DFT results

HSE06 predicts that Ag1 Li1 Pt1 Sb1 in F-43m, #216 has an electronic DOS in a window of about ±0.2 eV centered on the Fermi energy of 0.241 states/eV per atom, an average band velocity magnitude at EF of 10.25 10⁵ m/s, an elastic modulus C11 of 101.1 GPa, an elastic modulus C12 of 105.2 GPa and an elastic modulus C44 of 38.15 GPa.
HSE06 gives Be4 Ti1 Zr1 in Immm, #71 (remark: without LO-TO splitting) a highest Γ-point phonon frequency of 626 cm⁻¹.
HSE06 predicts that Ta3Ir2In3 in P-62m (remark: doubtful: it includes the strain energy of another functional's geometry) has a formation energy of -0.30 eV atom⁻¹.
rev-vdW-DF2 predicts that Cu1 Pt2 W1 in P4/mmm, #123 has a K0 of 240 GPa.
PET-OMat-S (machine-learned potential) gives B4 In1 N5 in Imm2, #44 (at 4.5 GPa) an atomic volume of 7.3 Å³/atom.
SCAN predicts that Ga3P2As in I-4m2 (-1% biaxial strain in the (001) plane) has an atomic volume of 20.8 Å³/atom.
As measured, Ba2 O6 W1 Zn1 (Fm-3m) has a static permittivity of 29.1 (ceramic, at 6.8 GHz, sintered at 1330 C). PBEsol predicts that Ba2 O6 W1 Zn1 in Fm-3m, #225 (remark: doubtful: two programs disagree under PBEsol) has an εs of 33.1.
HISS predicts that FeIr2Cd3 in P4/mmm (remark: not the ground state) has a theoretical band gap Eg of 0.00 eV.
r²SCAN+D3(BJ) gives ZnAg2SiS4 in Pmn21 a lowest zone-center optical phonon frequency (negative if imaginary) of 33.87 cm⁻¹, an ε∞ (isotropic average) of 5.860 and an isotropically averaged refractive index n(λ → ∞) of 2.421.
HSE06+D3(BJ) gives MgAcGeBr in R-3m (remark: without LO-TO splitting) a highest Γ-point phonon frequency of 290 cm⁻¹.
PET-OMat-S (machine-learned potential) gives alpha-TiPt (+2.25% shear, axes [100] and [010]) an energy difference ΔE with respect to the unstrained lattice of 1.429 meV/atom and a shearing stress of 1.317 GPa.
PBEsol predicts that Ba2 Hf1 O4 in Pbam, #55 (remark: without LO-TO splitting) has a highest Γ-point phonon frequency of 615 cm⁻¹.
optPBE-vdW predicts that ZrPt2S2Te4 in P3m1 (at 1.5 GPa) has an atomic volume of 24.3 Å³/atom.
HSE03 predicts that L12 TiAl3 (biaxial ε∥ = -0.5%, (001) plane) has an electronic DOS in a window of about ±0.2 eV centered on the Fermi energy of 0.517 states/eV per atom, an average band velocity magnitude at EF of 5.598 10⁵ m/s, an energy difference ΔE with respect to the unstrained lattice of 0.507 meV/atom and an average of the two in-plane principal stresses (tension taken as positive) of -1.121 GPa.
PBEsol gives Ca1 Ga2 O7 P2 in R32, #155 a formation energy of -2.06 eV atom⁻¹.
mBEEF gives La2 N3 Zr1 in P-3m1, #164 an electronic DOS in a window of about ±0.2 eV centered on the Fermi energy of 0.240 states/eV per atom.
r²SCAN+D3(BJ)-ATM predicts that S3 Se1 Ti2 in C2/m, #12 has an atomic volume of 20.0 Å³/atom.
r2SCAN predicts that As1 In2 S3 Sc1 in Cm, #8 has an ε∞ (isotropic average) of 5.966 and an isotropically averaged refractive index n(λ → ∞) of 2.442.
PET-MAD-S 1.6 (machine-learned potential) predicts that As3 Bi2 Ga3 In2 in R3m, #160 has an atomic volume of 28.6 Å³/atom.
HSE06 predicts that Al6 B1 Ga1 N8 in P-4m2, #115 (biaxial ε∥ = +2%, (001) plane) has a theoretical band gap Eg of 4.22 eV.
EAM (force field) predicts that NiCuAl2 in P3m1 (remark: doubtful: it relaxed to a cell whose proportions differ from the given one's by over 8%) has a K0 of 79 GPa.
PBEsol predicts that TiV2C2 in Immm has a ρ(300 K) of 15.8 micro-ohm cm.
TPSSh gives Br2 Co1 F2 K2 in C2/m, #12 a theoretical band gap Eg of 3.15 eV.
HSE06 predicts that Hf2Zr2Al3 in P6/mmm has an elastic modulus C33 of 216.8 GPa, an elastic modulus C44 of 87.17 GPa, a Hill-averaged Poisson ratio of 0.182, a longitudinal sound speed in the polycrystalline material of 5.621 km s⁻¹, an aggregate shear-wave velocity VS of 3.506 km s⁻¹ and a Debye temperature (elastic) of 427.1 K.
PBEsol+D3(BJ) gives chalcopyrite AgGaTe2 (+3.6% shear, axes [100] and [001]) an energy difference ΔE with respect to the unstrained lattice of 2.629 meV/atom and a shearing stress of 0.801 GPa.
PET-OMat-S (machine-learned potential) predicts that Bi1 Er1 Pt1 in F-43m, #216 has a formation energy of -1.00 eV atom⁻¹.
HSE06 predicts that B1 Cu2 Ni1 Sc1 in P4/mmm, #123 has an atomic volume of 12.6 Å³/atom.
AM05 gives Cd3 Ga2 in P-3m1, #164 an electronic DOS in a window of about ±0.2 eV centered on the Fermi energy of 0.314 states/eV per atom.
LDA predicts that Na1 Se1 in Cmce, #64 has a theoretical direct band gap of 0.933 eV.
PBEsol gives Al6 Nb2 Ni3 Rh1 in I4mm, #107 (at 10 GPa) a theoretical band gap Eg of 0.00 eV.
HSEsol predicts that Co1 Zr5 in P4/mmm, #123 (+4.5% shear, axes [100] and [001]) has a lowest zone-center optical phonon frequency (negative if imaginary) of 63.22 cm⁻¹.
PBEsol gives Ba1 Se2 Te1 in P4mm, #99 (biaxial ε∥ = -2%, (001) plane) (remark: doubtful: the k-points may have missed a band edge, or a crossing of bands) an electronic DOS in a window of about ±0.2 eV centered on the Fermi energy of 0.012 states/eV per atom.